Computed values

We ran HSE06 hybrid DFT on Pt₆AuCu₅ [Immm] and found that its theoretical band gap is 0.0 eV.

When Ta₈Ru [I4/mmm] is calculated with r2SCAN meta-GGA, the lattice constant a is 9.834 Å, the lattice constant c is 3.245 Å, the density is 16.39 g/cm³, the mean distance to the nearest neighbour is 2.806 Å and the shortest distance between two atoms is 2.787 Å.

We ran DFT-LDA on a (001) thin film of NaP (~10 Å thick) and found that its electron affinity is 1.8 eV.

We ran MS-PBEl on RhPd8 [I4/mmm] and found that its density of states within about 0.4 eV of the Fermi level is 1.708 states/eV per atom.